DFT results

MACE-MPA-0 (machine-learned potential) predicts that Sr4CaO5 (space group I4/m) has a volume per atom of 17 Å3/atom.
MACE-MPA-0 (machine-learned potential) gives FeCoB2 (space group Imma) a shear modulus (VRH average) of 155.2 GPa, an isotropic Young's modulus in the Voigt–Reuss–Hill (VRH) scheme of 388.6 GPa, a polycrystalline Poisson's ratio ν (Hill average) of 0.252, a polycrystalline longitudinal elastic wave velocity v_l of 8.010 km/s, a transverse elastic wave velocity in the polycrystal of 4.611 km/s and a Debye characteristic temperature from elastic data of 770.1 K.
GGA-PBEsol predicts that Sn3Ge12Pb (space group P3m1) (uniaxially strained by +1% along [11-20], zero transverse strain) has an E_strain of 0.690 meV per atom and a uniaxial stress (+ tensile, − compressive) of 0.983 GPa.
WC predicts that anti-Ruddlesden–Popper Ca4Bi2O (uniaxial [100] strain of +1.5%) has a volume per atom of 26 Å3/atom.
GGA-PBEsol gives NbSi2O6 (space group P-31m) (uniaxial [0001] strain of +1.5%) a calculated bandgap energy of 0.0 eV.
SevenNet-0 (machine-learned potential) predicts that Ta2VFe3 (space group R-3m) has a shear modulus (VRH average) of 51.10 GPa, an isotropic Young's modulus in the Voigt–Reuss–Hill (VRH) scheme of 139.4 GPa, a single-crystal elastic constant C11 of 238.3 GPa, a single-crystal elastic constant C12 of 130.8 GPa, a single-crystal elastic constant C13 of 129.8 GPa and a single-crystal elastic constant C33 of 291.5 GPa.
HSE gives rhombohedral aluminum carbide (shear strain of +3.38% between the [0001] and [11-20] directions) a calculated lowest direct bandgap of 2.883 eV, a directionally averaged hole effective mass (harmonic mean) of 0.700 m0, an E_strain of 4.736 meV per atom and a shear component of the stress tensor of 3.930 GPa.
HSE predicts that Sn2HfSiO6 (space group R3) (remark: doubtful: it includes the strain energy of another functional's geometry) has a heat of formation of -2.4 eV atom⁻¹.